First-principles data

At the DFT-PBEsol level, Ta2PtPd4 (space group C2/m, no. 12) shows an electronic density of states near the Fermi level (within about 0.2 eV) of 0.528 states/eV per atom.
According to r2SCAN+D3(BJ), As substituting for S (site 2 of 5) in NbW2S5Te (space group Cm) (10% As) has an electronic density of states near the Fermi level (within about 0.4 eV) of 0.444 states/eV per atom.
According to DFT-HSE06, the Sb_Se defect (site 3 of 4) in Cd5HgSe6 (space group R3, no. 146) (substitution level 1/12) (remark: doubtful: it includes the strain energy of another functional's geometry) has an energy of substitution of 2.64 eV.
At the DFT-PBEsol level, a (10-10) thin film of Co2Ni2Cu (thickness ≈ 8 Å, indices referred to the ordered cell, Pt substituted for the outermost Ni) shows a WF of 4.81 eV.
At the DFT-PBEsol level, the F_O defect (next to 2 Ge) in Ba2CuGe2O7 (space group P-421m, no. 113) (substitution level 1/28) shows an energy of substitution of -0.16 eV.
According to MS-B86bl, a neutral W-on-Mo antisite (site 2 of 2) in TaWMo2S8 (space group Pm) (24-atom cell, from the pure elements) (remark: doubtful: it includes the strain energy of another functional's geometry) has a formation energy of 0.22 eV.
At the OFR2 level, the La_Y defect in Mg3Y3PdGa2 (space group P31m, no. 157) (substitution level 1/9) (remark: doubtful: it includes the strain energy of another functional's geometry) shows an energy of substitution of 0.26 eV.
According to MEAM (force field), the (010) PtNi2 surface (space group C2/m, no. 12) (d_slab = 7.3 Å) has a surface energy σ of 2.01 J/m^2.
At the DFT-PBEsol level, Hg2InSe (space group C2/m, no. 12) shows a lattice constant a of 16.09 Å, a unit cell dimension b of 4.052 Å, a lattice parameter c of 6.931 Å, a theoretical density of 9.031 g/cm^3, an average distance from each atom to its closest neighbor of 2.837 Å and a β (conventional cell) of 104.4 degrees.
According to SG4, the (110) L21 ZrCu2In surface (d_slab = 4.5 Å) (remark: doubtful: it includes the strain energy of another functional's geometry) has a surface energy σ of 1.61 J/m^2.
At the DFT-HSE06 level, BaZn3Ga (space group I4mm, no. 107) shows an electronic density of states near the Fermi level (within about 0.2 eV) of 0.457 states/eV per atom.
According to mBEEF, the Mg_In defect in Zr2AgIn (space group I4/mmm, no. 139) (substitution level 1/8) has an electronic density of states near the Fermi level (within about 0.4 eV) of 0.934 states/eV per atom.
At the HSEsol level, CdIn4Sb4S (space group R3m, no. 160) shows a computed minimum vertical band gap of 0.161 eV.
At the r2SCAN+SOC level, the (001) surface of Ir2Si (space group Pnma) (15.3 Å film) shows a surface energy σ of 2.12 J/m^2.
At the DFT-r2SCAN level, the (010) surface of Cs2K2OsO4 (space group C2/m) (9.6 Å film) shows a magnetic moment of 0.22 μ_B/atom.
At the MACE-MPA-0 (machine-learned potential) level, the (10-10) BaPdO3 surface (space group P63mc, no. 186) (d_slab = 14.7 Å) shows a surface energy σ of 0.50 J/m^2.
According to DFT-PBEsol, ordered Mg0.2Cd0.8Se (space group Cm, no. 8) has a me* of 0.08 mₑ.
At the DFT-r2SCAN level, a neutral V vacancy (site 1 of 3) in V5Mn6Al (space group Immm) (24-atom cell) (remark: doubtful) shows an electronic density of states near the Fermi level (within about 0.4 eV) of 0.576 states/eV per atom, a spin polarization near EF of -6.34 %, a net μ_spin per cell of 11.55 μB and a largest local magnetic moment (spin contribution) of 3.048 μB.
According to DFT-HSE06, the (010) surface of Pd8GaTe2 (space group P-1) (12.0 Å film) has a WF of 4.64 eV.
According to DFT-HSE06, the (11-20) IrCo2 surface (space group P-6m2, no. 187) (d_slab = 3.9 Å) (remark: not the ground state; doubtful: the run may have ended in a false, metastable or unconverged electronic or spin state) has a spin polarization near EF of 31.05 % and a largest local magnetic moment (spin contribution) of 2.305 μB.
At the DFT (LDA) level, RbKCdO2 (space group I4mm, no. 107) shows a computed minimum vertical band gap of 1.519 eV.
At the DFT-r2SCAN level, MgScGa (space group P31m, no. 157) shows a lattice constant a of 6.985 Å and a lattice parameter c of 4.236 Å.
According to DFT-HSE06, a two-dimensional crystal of SnI2 (space group C2/m, no. 12) (number of layers: 2) has an electron affinity χ of 3.65 eV.
According to optB88-vdW, the (10-10) surface of ScAl2 (space group P63/mmc) (13.8 Å film) has an electronic density of states near the Fermi level (within about 0.2 eV) of 0.729 states/eV per atom.